Computed values

Calculations on orthorhombic B6 N5 Sb1 [Pmm2] with MS0 yield an electronic density of states near the Fermi level (within about 0.4 eV) of 0.105 states/eV per atom.
With DFT-PBEsol, we obtain for orthorhombic Cs2 Na2 Te4 Ti1 [C222] a V/N of 41.1 Å^3/atom.
Calculations on rhombohedral Ge9 Pb1 [R3m] with DFT-HSE06 yield a calculated Eg of 0.00 eV.
With DFT-r2SCAN, we obtain for CsLiZnF6 [P312] (on the lattice of CsLiHgF6) (remark: without LO-TO splitting) a highest phonon wavenumber at q = 0 (without LO–TO splitting) of 461 cm⁻¹.